* CdK4As2 (R-3m, #166): PBE m_h* (harmonic average over directions) 1.948 mₑ
* WS2 (tungsten disulfide) (P6_3/mmc, #194), -0.8% biaxial strain in the (0001) plane: PBE+D3(BJ) energy difference ΔE with respect to the unstrained lattice 2.224 meV per atom, average in-plane normal stress (+ tensile, − compressive) -2.482 GPa
* Mg2PI (P3m1): PBE+D3(BJ) (remark: doubtful) m_h* (harmonic average over directions) 0.475 mₑ
* ZrSnO3 (Pm-3m, #221), at 5 GPa: r2SCAN polycrystalline Poisson's ratio ν (Hill average) 0.308, polycrystalline longitudinal elastic wave velocity v_l 7.016 km s⁻¹, S-wave velocity of the polycrystalline material 3.697 km s⁻¹, Debye temperature from elastic constants 512.1 K